With PET-OMat-S (machine-learned potential), we obtain for Y3Ge2Si2 (C2/m) a G_H of 41.98 GPa, a Hill-averaged Young's modulus of 107.0 GPa, an isotropic Poisson ratio (VRH) of 0.275, a longitudinal wave velocity of the polycrystalline aggregate of 5.093 km/s, a polycrystalline shear wave velocity of 2.839 km/s and a Θ_D (elastic) of 339.4 K.
With GGA-PBEsol, we obtain for Ga5N2As2Sb (#160) a G_H of 39.51 GPa, a Hill-averaged Young's modulus of 101.8 GPa, an elastic stiffness constant C11 of 129.5 GPa, an elastic stiffness constant C12 of 54.00 GPa, an elastic stiffness constant C13 of 43.66 GPa and an elastic stiffness constant C33 of 185.6 GPa.
With PET-OMAD-S (machine-learned potential), we obtain for Pt3Cu4 (C2/m) a G_H of 58.26 GPa, a Hill-averaged Young's modulus of 158.7 GPa, an isotropic Poisson ratio (VRH) of 0.362, a longitudinal wave velocity of the polycrystalline aggregate of 4.191 km/s, a polycrystalline shear wave velocity of 1.952 km/s and a Θ_D (elastic) of 278.1 K.
With PET-MAD-S 1.6 (machine-learned potential), we obtain for Tl2GeF6 (#225) a G_H of 11.77 GPa, a Hill-averaged Young's modulus of 29.91 GPa, an elastic stiffness constant C11 of 37.35 GPa, an elastic stiffness constant C12 of 13.85 GPa, an elastic stiffness constant C44 of 11.79 GPa and an isotropic Poisson ratio (VRH) of 0.270.
Calculations on Cd3HgZnS5 (R3m) with Stillinger-Weber (force field) yield a G_H of 36.93 GPa, a Hill-averaged Young's modulus of 94.28 GPa, an elastic stiffness constant C11 of 124.2 GPa, an elastic stiffness constant C12 of 44.49 GPa, an elastic stiffness constant C13 of 42.06 GPa and an elastic stiffness constant C33 of 127.2 GPa.
With PET-MAD-S 1.6 (machine-learned potential), we obtain for BeCd3Se4 (#215) a G_H of 21.33 GPa, a Hill-averaged Young's modulus of 56.59 GPa, an elastic stiffness constant C11 of 72.61 GPa, an elastic stiffness constant C12 of 45.29 GPa, an elastic stiffness constant C44 of 28.76 GPa and an isotropic Poisson ratio (VRH) of 0.327.
With SevenNet-0 (machine-learned potential), we obtain for YMn3AlGa3O12 (#148) (remark: not the ground state) a G_H of 88.86 GPa, a Hill-averaged Young's modulus of 229.0 GPa, a highest Γ-point phonon frequency of the simulation cell of 603.5 1/cm, an YMn3Al4O12–YMn3Ga4O12 mixing energy (Im-3 endmembers as reference) of 1.117 meV per atom, an isotropic Poisson ratio (VRH) of 0.289 and a longitudinal wave velocity of the polycrystalline aggregate of 7.321 km/s.
Calculations on Pt2GeSi (#26) with MACE-MPA-0 (machine-learned potential) yield a G_H of 53.81 GPa, a Hill-averaged Young's modulus of 146.0 GPa, an isotropic Poisson ratio (VRH) of 0.357, a longitudinal wave velocity of the polycrystalline aggregate of 4.347 km/s, a polycrystalline shear wave velocity of 2.052 km/s and a Θ_D (elastic) of 273.2 K.
With Stillinger-Weber (force field), we obtain for Cd4SSe2Te (#121) a G_H of 29.66 GPa, a Hill-averaged Young's modulus of 74.84 GPa, an elastic stiffness constant C11 of 84.68 GPa, an elastic stiffness constant C12 of 36.26 GPa, an elastic stiffness constant C13 of 36.25 GPa and an elastic stiffness constant C33 of 83.58 GPa.
Calculations on Al3BAs2P2 (Cm) with GGA-PBEsol yield a G_H of 51.83 GPa, a Hill-averaged Young's modulus of 130.3 GPa, a highest Γ-point phonon frequency of the simulation cell of 630.4 1/cm, an Al3BAs4–Al3BP4 mixing energy (Cm endmembers as reference) of -5.976 meV per atom, an isotropic Poisson ratio (VRH) of 0.257 and an empirical Vickers hardness estimate of 7.826 GPa.
Calculations on Mg4Hf2Zr2Cu3AgIn4 (#35) with PET-OMAD-S (machine-learned potential) yield a G_H of 27.28 GPa, a Hill-averaged Young's modulus of 74.09 GPa, a highest Γ-point phonon frequency of the simulation cell of 260.0 1/cm, a Mg4Hf4Cu3AgIn4–Mg4Zr4Cu3AgIn4 mixing energy (P-43m endmembers as reference) of -1.705 meV per atom, an isotropic Poisson ratio (VRH) of 0.358 and a longitudinal wave velocity of the polycrystalline aggregate of 4.005 km/s.
With PET-OMat-S (machine-learned potential), we obtain for Ba3CaS4 (#65) a G_H of 25.92 GPa, a Hill-averaged Young's modulus of 65.04 GPa, a highest Γ-point phonon frequency of the simulation cell of 246.2 1/cm, an isotropic Poisson ratio (VRH) of 0.255, a longitudinal wave velocity of the polycrystalline aggregate of 4.509 km/s and a polycrystalline shear wave velocity of 2.587 km/s.
With PET-OMAD-S (machine-learned potential), we obtain for Pt8AgPd3Ge4 (Cm) a G_H of 45.61 GPa, a Hill-averaged Young's modulus of 126.4 GPa, a highest Γ-point phonon frequency of the simulation cell of 237.6 1/cm, a Pt2PdGe–Pt2AgGe mixing energy (C2/m endmembers as reference) of -0.238 meV per atom, an isotropic Poisson ratio (VRH) of 0.385 and a longitudinal wave velocity of the polycrystalline aggregate of 3.945 km/s.
Calculations on Sc2Ag2HfZrS8 (#12) with PET-OMat-S (machine-learned potential) yield a G_H of 23.29 GPa, a Hill-averaged Young's modulus of 62.78 GPa, a highest Γ-point phonon frequency of the simulation cell of 349.4 1/cm, a ScAgZrS4–ScAgHfS4 mixing energy (Imma endmembers as reference) of -0.013 meV per atom, an isotropic Poisson ratio (VRH) of 0.348 and a longitudinal wave velocity of the polycrystalline aggregate of 4.740 km/s.
Calculations on Al3GaN3P (Pm) with SevenNet-l3i5 (machine-learned potential) yield a G_H of 64.85 GPa, a Hill-averaged Young's modulus of 168.6 GPa, a highest Γ-point phonon frequency of the simulation cell of 680.0 1/cm, an Al4N3P–Ga4N3P mixing energy (Pm endmembers as reference) of 1.044 meV per atom, an isotropic Poisson ratio (VRH) of 0.300 and an empirical Vickers hardness estimate of 9.792 GPa.
With EAM (force field), we obtain for Fe2CoPd3 (#123) a G_H of 57.72 GPa, a Hill-averaged Young's modulus of 156.5 GPa, an elastic stiffness constant C11 of 276.6 GPa, an elastic stiffness constant C12 of 110.2 GPa, an elastic stiffness constant C13 of 161.4 GPa and an elastic stiffness constant C33 of 206.9 GPa.